According to DFT (LDA), As_Al in L21 TiCu₂Al (substitution level 1/8) (remark: doubtful: it includes the strain energy of another functional's geometry) has a substitution energy E_sub of 1.39 eV.

At the DFT (r2SCAN) level, Hf substituting for V in VMo (space group Pm-3m) (1 in 16) shows a substitution energy E_sub of 0.93 eV.

According to DFT (r2SCAN), Zn_Mg in MgSc₂In (space group Fm3̄m) (substitution level 1/8) has a substitution energy E_sub of -0.53 eV.

According to rMS-RPBEl, La_Sr (18-fold site) in Sr₃Ag₉In₂ (space group C2/m) (substitution level 1/6) (remark: doubtful: it includes the strain energy of another functional's geometry) has a substitution energy E_sub of -0.01 eV.

At the DFT (r2SCAN) level, In_Si (site 3 of 3) in Y₂Ir₃Si₅ (space group C2/c) (substitution level 1/20) shows a substitution energy E_sub of 1.68 eV.

According to DFT (r2SCAN), Cd_Au in BaAu₂Sn (space group R3̄m) (substitution level 1/16) has a substitution energy E_sub of 0.44 eV.

According to hybrid DFT (HSE06), In_Al (8-fold site) in RuRh₂Al₃ (space group P4/mmm) (substitution level 1/12) has a substitution energy E_sub of 1.99 eV.

According to MS0, Ge_Al in Sr₂FeAlO₆ (space group P4/mmm) (substitution level 1/4) (remark: doubtful: it includes the strain energy of another functional's geometry) has a substitution energy E_sub of 2.27 eV.